* CH3Cl/α-cristobalite SiO2(101), single-silanol density 4.9 nm⁻², intact molecule, surface coverage 0.61 nm^-2: HSE06-D3//r²SCAN+rVV10 (remark: the same calculation in r2SCAN+rVV10 missed its lab check) adsorption energy (negative if bound) -0.42 eV